First-principles data

| compound | case | functional | remark | core-level Hf 4f7/2 binding energy (from the vacuum level of the adsorbate-free surface, calibrated to one measured line) [eV] |
|---|---|---|---|---|
| clean m-HfO2(-111) | surface Hf atom (bonded to 6 O and H, and to C of the adsorbate; 1.5 Å below the adsorbate-free surface's top heavy atom) beside intact adsorbed Hf(NEtMe)4, coverage = 0.76/nm2 | PBEsol ΔSCF on r²SCAN+rVV10 geometries | its lab check passed, but had no case like this; its calibration, in a metal, may not carry over; less sure for a transition metal in a compound | 21.18 |